## CuAl₂O₄ (copper aluminum oxide) [P4₂/mcm]
r²SCAN+U results
remark: not an altermagnet, but too close in energy to one to be ranked
spin polarisation of the current along its most favourable direction: 0.00 %
largest altermagnetic band splitting: 0.00 eV
average altermagnetic spin splitting: 0.000 eV

## CuMgNi₂O₄ (copper magnesium nickel oxide) [C2/m]
r²SCAN+U results
remark: not an altermagnet
spin polarisation of the current along its most favourable direction: 0.00 %
largest altermagnetic band splitting: 0.00 eV
average altermagnetic spin splitting: 0.000 eV

## ScOsO₄ (scandium osmium oxide) [P2₁/c]
DFT-r2SCAN results
remark: not an altermagnet
spin polarisation of the current along its most favourable direction: 0.00 %
largest altermagnetic band splitting: 0.00 eV
average altermagnetic spin splitting: 0.000 eV

## SrGeRuO₅ [C2/c]
DFT-r2SCAN results
remark: not an altermagnet
spin polarisation of the current along its most favourable direction: 0.00 %
largest altermagnetic band splitting: 0.00 eV
average altermagnetic spin splitting: 0.000 eV

## Mn2Fe5 [P-1]
DFT-r2SCAN results
remark: not an altermagnet
spin polarisation of the current along its most favourable direction: 0.00 %
largest altermagnetic band splitting: 0.00 eV
average altermagnetic spin splitting: 0.000 eV

## FeO (iron oxide) [C2/c]
r²SCAN+U results
spin polarisation of the current along its most favourable direction: 0.00 %
largest altermagnetic band splitting: 0.00 eV
average altermagnetic spin splitting: 0.000 eV
E(lowest non-altermagnetic order) − E(lowest altermagnetic order): -2.0 meV per magnetic atom

## MnFeN (manganese iron nitride) [Pmn2₁]
DFT-r2SCAN results
remark: not an altermagnet
spin polarisation of the current along its most favourable direction: 0.00 %
largest altermagnetic band splitting: 0.00 eV
average altermagnetic spin splitting: 0.000 eV

## Ti₃O₅ (titanium oxide) [Cc]
r²SCAN+U results
remark: not an altermagnet
spin polarisation of the current along its most favourable direction: 0.00 %
largest altermagnetic band splitting: 0.00 eV
average altermagnetic spin splitting: 0.000 eV

## CuSO₄ [C2/c]
r²SCAN+U results
remark: not an altermagnet
spin polarisation of the current along its most favourable direction: 0.00 %
largest altermagnetic band splitting: 0.00 eV
average altermagnetic spin splitting: 0.000 eV

## Li2Ni2Mo3O12 [C2/c]
r²SCAN+U results
remark: not an altermagnet
spin polarisation of the current along its most favourable direction: 0.00 %
largest altermagnetic band splitting: 0.00 eV
average altermagnetic spin splitting: 0.000 eV

## MnFeIn2O6 [Pc]
DFT-r2SCAN results
remark: not an altermagnet
spin polarisation of the current along its most favourable direction: 0.00 %
largest altermagnetic band splitting: 0.00 eV
average altermagnetic spin splitting: 0.000 eV

## CrGe₂O₆ [P4₂/mnm]
r²SCAN+U results
spin polarisation of the current along its most favourable direction: 0.00 %
largest altermagnetic band splitting: 0.00 eV
average altermagnetic spin splitting: 0.000 eV
E(lowest non-altermagnetic order) − E(lowest altermagnetic order): -8.0 meV per magnetic atom

## Mn₃MoN₄ (manganese molybdenum nitride) [I4̄2m]
DFT-r2SCAN results
remark: not an altermagnet
spin polarisation of the current along its most favourable direction: 0.00 %
largest altermagnetic band splitting: 0.00 eV
average altermagnetic spin splitting: 0.000 eV

## Mg₄Mo₂O₉ (magnesium molybdenum oxide) [C2/c]
r²SCAN+U results
remark: not an altermagnet
spin polarisation of the current along its most favourable direction: 0.00 %
largest altermagnetic band splitting: 0.00 eV
average altermagnetic spin splitting: 0.000 eV

## Fe₂TiO₅ (iron titanium oxide) [C2/c]
r²SCAN+U results
remark: not an altermagnet
spin polarisation of the current along its most favourable direction: 0.00 %
largest altermagnetic band splitting: 0.00 eV
average altermagnetic spin splitting: 0.000 eV

## ThFeC [P42/mmc]
DFT-r2SCAN results
spin polarisation of the current along its most favourable direction: 0.00 %
largest altermagnetic band splitting: 0.00 eV
average altermagnetic spin splitting: 0.000 eV
E(lowest non-altermagnetic order) − E(lowest altermagnetic order): -361.9 meV per magnetic atom

## SrN [C2/m]
DFT-r2SCAN results
remark: not an altermagnet
spin polarisation of the current along its most favourable direction: 0.00 %
largest altermagnetic band splitting: 0.00 eV
average altermagnetic spin splitting: 0.000 eV

## CoO (cobalt oxide) [P4₂/mmc]
r²SCAN+U results
remark: not an altermagnet
spin polarisation of the current along its most favourable direction: 0.00 %
largest altermagnetic band splitting: 0.00 eV
average altermagnetic spin splitting: 0.000 eV

## Mn₄CN [I4̄m2]
r²SCAN+rVV10 results
remark: not an altermagnet
spin polarisation of the current along its most favourable direction: 0.00 %

## V₃As₂O₉ [P4bm]
r²SCAN+U results
spin polarisation of the current along its most favourable direction: 0.00 %
largest altermagnetic band splitting: 0.00 eV
average altermagnetic spin splitting: 0.000 eV
E(lowest non-altermagnetic order) − E(lowest altermagnetic order): -0.7 meV per magnetic atom

## Bi2RuO5 [P21/c]
DFT-r2SCAN results
remark: not an altermagnet
spin polarisation of the current along its most favourable direction: 0.00 %
largest altermagnetic band splitting: 0.00 eV
average altermagnetic spin splitting: 0.000 eV

## Sr2AlRu2VO10 [C2]
DFT-r2SCAN results
spin polarisation of the current along its most favourable direction: 0.00 %
largest altermagnetic band splitting: 0.00 eV
average altermagnetic spin splitting: 0.000 eV
E(lowest non-altermagnetic order) − E(lowest altermagnetic order): -1.2 meV per magnetic atom

## LaCo intermetallic [I4₁/amd]
DFT-r2SCAN results
spin polarisation of the current along its most favourable direction: 37 %
largest altermagnetic band splitting: 0.63 eV
average altermagnetic spin splitting: 0.079 eV
E(lowest non-altermagnetic order) − E(lowest altermagnetic order): 14.2 meV per magnetic atom

## InV₃O₈ (indium vanadium oxide) [C2/c]
r²SCAN+U results
remark: not an altermagnet
spin polarisation of the current along its most favourable direction: 0.00 %
largest altermagnetic band splitting: 0.00 eV
average altermagnetic spin splitting: 0.000 eV